| Compound | Symmetry | System | Functional | Remark | Formation enthalpy [eV] |
|---|---|---|---|---|---|
| indium gallium aluminum antimonide In2GaAlSb4 | Pm, #6 | neutral missing Al atom (v_Al) (site 1 of 2), 32-atom cell, chemical potentials of the pure elements | DFT (PBEsol) | doubtful | 2.0 |